According to DFT-r2SCAN, Ba(Hf)–N(O) in monoclinic hafnia (space group P21/c, #14) (charge -1, on the O site with 3 Hf at 2.04 to 2.14 Å, atom: N with 1 O at 1.50 Å, 3 Hf at 2.06 to 2.50 Å and 1 Ba at 2.66 Å, part of the defect) has a net Bader charge on N in the ground state of -0.97 e.
At the LAK on r²SCAN geometries level, a Ga atom (bonded to 4 O; 2.90 Å from the defect) at interstitial H (charge +1; as a hydroxyl; nearest metals Zn at 2.4 Å, Zn at 2.5 Å, Zn at 2.6 Å, Ga at 2.9 Å and Zn at 3.2 Å) in amorphous multicomponent oxide with In, Ga and Zn cations in a mole ratio of 2:1:3 (remark: such values missed their lab check; a learned potential made the glass; includes a lasting rearrangement of the glass) shows a quadrupole interaction constant C_Q of the ⁷¹Ga nucleus of -6.2 MHz.
At the spin-polarized r²SCAN+rVV10 on geometries relaxed without spin level, a shorted capacitor of wurtzite Al0.67Sc0.33N (0001) between Pt(111) electrodes (8 cation planes thick, ordered alloy with zigzag chains of the rarer cation, fcc Pt strained to fit the film, abrupt single-domain model, with Ti in place of the metal of the electrode's first plane at its top interface, at the bottom electrode) (remark: the same calculation in r2SCAN+rVV10 missed its lab check; an electrode reconstructed; includes any change in the interface's bonding) shows an n-type SBH difference between polarization states (away from minus toward the electrode) of -0.57 eV.
According to r²SCAN + T-matrix and Boltzmann transport, a N(Sb) center in zinc-blende gallium antimonide (neutral) (remark: this method missed its lab check) has a concentration of defects at which the phonon thermal conductivity at room temperature falls by 10% of 1.4e+19 cm^-3 and a concentration of defects at which the phonon thermal conductivity at room temperature falls by 50% of 2e+20 cm^-3.